DFT results

GaBe$_{2}$Ni$_{2}$ (space group I4/mmm, No. 139) by r²SCAN → ΔE$_{f}$ -0.3 eV atom⁻¹
Sc$_{4}$SiB$_{4}$S (space group P$\bar{6}$m2, No. 187) by r²SCAN → atomic volume 13 Å³ per atom
AlGa$_{3}$N$_{4}$ (space group Pmn2$_{1}$, No. 31) by an optimally tuned hybrid (PBE-based, with a spin-orbit correction) → calculated band gap indirectness (E$_{dir}$ − E$_{g}$) from the optimally tuned hybrid 0.00 eV
tetragonal WSi2 (space group I4/mmm), (001) surface by r2SCAN+rVV10 → surface energy per unit area 3.0 J/m2
Ag$_{3}$AsSe$_{4}$ (space group I$\bar{4}$2m, No. 121) by HSE → calculated band gap 0.6 eV
BaNaBr$_{3}$(121) surface (space group Pnma, No. 62), another cut by r²SCAN → surface energy per unit area 0.2 J/m2
Mo$_{2}$CrScBa$_{4}$O$_{12}$ (space group R$\bar{3}$m, No. 166) by r²SCAN → atomic volume 13 Å³ per atom
IrTcSi$_{3}$ (space group Pbcn, No. 60) by GGA-PBEsol → volumetric mass density 8.90 g/cm^3, energy relative to competing phases -2 meV per atom
Bi$_{2}$Pb$_{12}$Se$_{15}$ (space group I4/m, No. 87) by HSE → calculated band gap 0.9 eV
Pa$_{7}$LaO$_{19}$ (space group R3m, No. 160) by HSEsol → atomic volume 13 Å³ per atom
Zn$_{3}$Be$_{4}$B$_{12}$ (space group Pm$\bar{3}$n, No. 223) by r²SCAN → modulus of rigidity 68 GPa, modulus of elasticity 173 GPa
PtRhSb (space group Pnma, No. 62) by r2SCAN+rVV10 → volumetric mass density 13.68 g/cm^3, energy relative to competing phases 55 meV per atom, cohesive energy (E$_{coh}$) 5.18 eV atom⁻¹, Fermi-level density of states 0.27 per eV per atom